H interstitial in amorphous InGaZnO4 (cooling rate 270 K/ps), charge state -1, H forms a hydroxyl on an O with two Ga neighbours (2.05, 2.10 Å) and one Zn (2.18 Å), nearest other O 2.48 Å from H
functional: r2SCAN meta-GGA
remark: a learned potential made the glass; this method's wavenumbers just missed their lab check
harmonic O-H stretching frequency: 3731 cm-1
O–H distance: 0.966 Å
Bader net charge on hydrogen: 0.57 e

interstitial H in amorphous In-Ga oxide (In:Ga = 2:1), charge -1, as a hydroxyl whose O is bonded to In at 2.19 Å, In at 2.20 Å, In at 2.34 Å, with the next O 1.87 Å from H
functional: r2SCAN meta-GGA
remark: a learned potential made the glass; this method's wavenumbers just missed their lab check
harmonic O-H stretching frequency: 3570 cm-1
O–H distance: 0.974 Å
Bader net charge on hydrogen: 0.60 e